DFT results

1. stibivanite-2M (VSb2O5): r2SCAN+U D_calc 4.95 g/cc, energy relative to competing phases 155 meV atom⁻¹; vs observed: density 5.12 g/cm³ (stibivanite)
2. B11 Be7 (C222): GGA-PBE total magnetic moment per atom 0.0 μ_B/atom